Calculated properties

formula; symmetry; theory; density [g/cm³]; energy above competing phases [meV/atom]; cohesive energy [eV/atom]
monoclinic Ba3O(CO4); C2/c; r2SCAN; 5.94; 48; 5.64